Computed values

With PBE0-D3(BJ)//ωB97X-D3(BJ), we obtain for electron-impact ion-pair formation from gas-phase SiH(NH2)3 yielding SiH(NH2)2⁺ and NH2⁻ (remark: not checked against measurements) a reaction threshold energy from thermochemistry at 0 K of 9.92 eV.
Calculations on the electron-attachment-induced fragmentation of vapor-phase InFI into InF⁻ and neutral I with PBE0-D3(BJ)//ωB97X-D3(BJ) (remark: not checked against measurements) yield a reaction threshold energy from thermochemistry at 0 K of 0.57 eV.
Calculations on Cl-atom loss on electron ionization of gaseous GeCl(OH)2 (products: Ge(OH)2⁺ + Cl + 2 e⁻) with r2SCAN-D4//ωB97X-D3(BJ) (remark: not checked against measurements) yield a reaction threshold energy from thermochemistry at 0 K of 11.59 eV.
With PBE0-D3(BJ)//ωB97X-D3(BJ), we obtain for electron-impact ion-pair formation of Fe⁺ and Br⁻ from gas-phase FeBr (remark: not checked against measurements; a ground state's spin is unsure) a reaction threshold energy from thermochemistry at 0 K of 7.50 eV.
With ωB97M-V//ωB97X-D3(BJ), we obtain for F-atom loss on electron ionization of gaseous MoF5(OH) (products: MoF4(OH)⁺ + F + 2 e⁻) (remark: not checked against measurements; a structure keeps a stray imaginary mode) a reaction threshold energy from thermochemistry at 0 K of 12.99 eV.
With PBE0-D3(BJ)//ωB97X-D3(BJ), we obtain for the gas-phase ion-pair formation e⁻ + SiF2ClI → SiF2I⁺ + Cl⁻ + e⁻ (remark: not checked against measurements) a reaction threshold energy from thermochemistry at 0 K of 9.37 eV.
With r2SCAN-D4//ωB97X-D3(BJ), we obtain for the gas-phase dissociative ionization e⁻ + Ta(NtBu)Br2 → TaBr2⁺ + NtBu + 2 e⁻ (remark: not checked against measurements) a reaction threshold energy from thermochemistry at 0 K of 13.64 eV.
Calculations on the gas-phase dissociative electron attachment e⁻ + Mg(OH)(OMe) → Mg(OH)⁻ + OCH3 with r2SCAN-D4//ωB97X-D3(BJ) (remark: not checked against measurements) yield a reaction threshold energy from thermochemistry at 0 K of 2.76 eV.
With r2SCAN-D4//ωB97X-D3(BJ), we obtain for the gas-phase dissociative ionization e⁻ + RhH(PF3) → Rh(PF3) + H⁺ + 2 e⁻ (remark: not checked against measurements) a reaction threshold energy from thermochemistry at 0 K of 16.49 eV.
Calculations on the gas-phase dissociative electron attachment e⁻ + TeHEt → TeH⁻ + C2H5 with PBE0-D3(BJ)//ωB97X-D3(BJ) (remark: not checked against measurements) yield a reaction threshold energy from thermochemistry at 0 K of 0.12 eV.
Calculations on the gas-phase dissociative ionization e⁻ + Pd(allyl)F → Pd(allyl) + F⁺ + 2 e⁻ with CCSD(T)//ωB97X-D3(BJ) (remark: not checked against measurements) yield a reaction threshold energy from thermochemistry at 0 K of 21.96 eV.
Calculations on the gas-phase dissociative ionization e⁻ + WO2S → WOS + O⁺ + 2 e⁻ with B2GP-PLYP-D3(BJ)//ωB97X-D3(BJ) (remark: not checked against measurements; a ground state's spin is unsure) yield a reaction threshold energy from thermochemistry at 0 K of 20.24 eV.
Calculations on the gas-phase ion-pair formation e⁻ + HiPr-amd → (CH3)2CHNC(CH3)NH⁻ + iPr⁺ + e⁻ (parent molecule: N,N'-diisopropylacetamidine) with B2GP-PLYP-D3(BJ)//ωB97X-D3(BJ) (remark: not checked against measurements) yield a reaction threshold energy from thermochemistry at 0 K of 8.70 eV.
Calculations on the gas-phase dissociative ionization e⁻ + GeEtCl → GeEt + Cl⁺ + 2 e⁻ with B2GP-PLYP-D3(BJ)//ωB97X-D3(BJ) (remark: not checked against measurements) yield a reaction threshold energy from thermochemistry at 0 K of 17.03 eV.
With PBE0-D3(BJ)//ωB97X-D3(BJ), we obtain for the gas-phase reaction e + RuCl3Br → RuCl3 + Br⁺ + 2e (remark: not checked against measurements; a ground state's spin is unsure) a reaction threshold energy from thermochemistry at 0 K of 13.73 eV.
With r2SCAN-D4//ωB97X-D3(BJ), we obtain for the gas-phase dissociative electron attachment e⁻ + AlCl(OtBu) → AlCl + OtBu⁻ (remark: not checked against measurements) a reaction threshold energy from thermochemistry at 0 K of 1.34 eV.